crystal, symmetry, system, functional, calculated band-gap energy [eV]
(10-10)-oriented LiPt2Sn surface, P63/mmc, film 3.9 angstroms in thickness, GGA-PBE, 0.0